DFT results

According to HSE06@PBE, the (010) surface of HfZrO4 (Pc) (15.1 Å film) has a VBM depth below vacuum of 8.25 eV.
At the HSE06@PBE level, a wurtzite magnesium selenide(11-20) slab (P6_3mc, hexagonal) (6.3 Å thin film) shows a VBM depth below vacuum of 6.68 eV.
At the r2SCAN+D3(BJ) level, a sheet of monoclinic ordered W0.5Mo0.5Te2 (Cm, monoclinic) (2L) (remark: doubtful) shows a VBM depth below vacuum of 4.93 eV.
At the HSE06@PBE level, a perovskite sodium zinc fluoride(001) slab (10.8 Å thin film) shows a VBM depth below vacuum of 9.25 eV.